First-principles data

Formula	System	Method	Remark	Result
cluster of 6 In atoms on the bare monoclinic HfO₂(1̄11) surface	unreacted on the surface	HSE06+D3(BJ)//r²SCAN+rVV10	the same calculation in r2SCAN+rVV10 missed its lab check; a larger cell may hold a lower, longer shape; the program warned about an electronic state; the flat form isn't level	energy of the heaped or upright form less the flat-lying form 0.16 eV
gaseous Si(vinyl)F2	name: difluoro(vinyl)silicon	CCSD(T)//ωB97X-D3(BJ)	not checked against measurements	vertical ionization energy 8.79 eV; adiabatic ionization energy 7.45 eV; vertical electron affinity 1.08 eV; adiabatic electron affinity 1.79 eV; anion vertical detachment energy 2.48 eV
non-crystalline In–Ga–Zn oxide with [In]:[Ga]:[Zn] = 10:1:1	In atom (bonded to 6 O; to 5 O without the defect; 3.74 Å from the defect) at an O vacancy (charge +2; the missing O was bonded to 4 In; nearest metals In at 2.1 Å, In at 2.3 Å, In at 2.7 Å, In at 2.9 Å and In at 3.2 Å)	LAK on r²SCAN geometries	such values missed their lab check, which had only other elements; a learned potential made the glass	quadrupole coupling C_Q of ¹¹⁵In -316 MHz
bare Cu(111) versus β-Si3N4(0001) with 6.0 Si-H and 6.0 NH per nm²	initial uptake of HfCl4 with no inhibitor, gas-phase precursor at a pressure of 10 Pa	transition-state theory on r²SCAN+rVV10 (no better than guessing on published processes)	this method missed its lab check on sticking probabilities; first steps on ideal surfaces, not a film's selectivity; the limits are for a further step that takes 1 s or no time; this approach missed its lab check on selectivity; uptake on H-terminated Si3N4 may be too low	lower limit of log10 of the uptake rate on Cu(111) over that on H-terminated Si3N4 (150 °C) 14.3; lower limit of log10 of the uptake rate on Cu(111) over that on H-terminated Si3N4 (250 °C) 9.5; lower limit of log10 of the uptake rate on Cu(111) over that on H-terminated Si3N4 (350 °C) 6.2; upper limit of log10 of the uptake rate on Cu(111) over that on H-terminated Si3N4 (150 °C) 24.3; upper limit of log10 of the uptake rate on Cu(111) over that on H-terminated Si3N4 (250 °C) 20.6; upper limit of log10 of the uptake rate on Cu(111) over that on H-terminated Si3N4 (350 °C) 18.1
He + Sn system (two neutral atoms in free space)	lowest state found, positive when the dipole vector (− to +) points toward Sn	scalar-relativistic r²SCAN	-	dipole moment (0.8 Å apart) -2.52 D; dipole moment (0.9 Å apart) -2.51 D; dipole moment (1 Å apart) -2.37 D; dipole moment (1.1 Å apart) -2.21 D; dipole moment (1.2 Å apart) -2.04 D; dipole moment (1.3 Å apart) -1.86 D
gaseous SbOCl3	name: trichlorooxoantimony	CCSD(T)//ωB97X-D3(BJ)	not checked against measurements	vertical ionization energy 10.99 eV; adiabatic ionization energy 10.33 eV; vertical electron affinity 1.59 eV; adiabatic electron affinity 2.88 eV; anion vertical detachment energy 4.00 eV
(111) surface of silicon with one H atop every top-layer Si atom	etch step (*Si)2SiF2 + H2O(g) → (*Si)SiF2(OH) + *SiH (H2O breaking the Si-Si back bond; once the site has reacted with 1 HF), lateral cell area of 1.15 nm²	rev-vdW-DF2//r²SCAN+rVV10	not checked against measurements	adsorption energy before reaction (negative if bound) -0.19 eV; reaction energy (from the separated reactants to the product) -0.64 eV
γ-TiAl(110) slab with one O-for-Al substitution 5.5 Å from its Al-terminated surface	Miller indices in the 4-atom cell setting, O relaxes out of the substitutional position	BEEF-vdW on rescaled rev-vdW-DF2 geometries	the same calculation in rev-vdW-DF2 missed its lab check on pure metals	substitution energy (O taken from gaseous H2O minus H2, Al returned to solid Al) 0.68 eV
[WO₂(C₂O₄)(OH)(H₂O)]- in aqueous media	distorted octahedral, singlet, ligand bound by 2 carboxyl O; ligand, in any protonation state: oxalate	B3LYP-D4/C-PCM with no outer waters	-	shortest bond length from W to the ligand's carboxyl O 2.070 Å; longest bond length from W to the ligand's carboxyl O 2.160 Å; shortest bond length from W to oxo 1.732 Å; longest bond length from W to oxo 1.740 Å; bond length from W to hydroxide 1.915 Å; bond length from W to water 2.394 Å
tetragonal (P42/nmc) Hf₀.₅Zr₀.₅O₂ co-doped with Al on 3.12% and Y on 3.12% of the cation sites, with compensating vacancies on 1.56% of the O sites	zero external stress, random alloy modelled by one Hf₁₅Zr₁₅AlYO₆₃ SQS	r²SCAN+rVV10	the tetragonal cell is distorted, and is tetragonal only on average	effective coordination number of Y 7.8; mean bond length of Y 2.320 Å; effective coordination number of O 3.2; mean bond length of O 2.127 Å
Hf₀.₅Zr₀.₅O₂ in the polar orthorhombic Pca2_1 structure with Y replacing 6.25% and Sc replacing 6.25% of the cations, charge-balanced by vacancies on 3.12% of the O sites	zero pressure, single Hf₁₄Zr₁₄Y₂Sc₂O₆₂ SQS realization, lowest switching path found with all atoms free to move independently, 32 f.u.	PBEsol	not checked against measurements; the polar phase is strongly distorted; its saddle is one of uniform reversal	switching barrier 17.3 meV per formula unit
Ga substituting for one Co atom at a depth of 0.9 Å in Co/Si-terminated CoSi(100)	relaxed Ga position: off-site	RPBE on rescaled rev-vdW-DF2 geometries	the same calculation in rev-vdW-DF2 missed its lab check on pure metals; the clean slab may be magnetic	substitution energy (Ga taken from gaseous GaH3 minus 3/2 H2, Co returned to ferromagnetic solid Co) -0.44 eV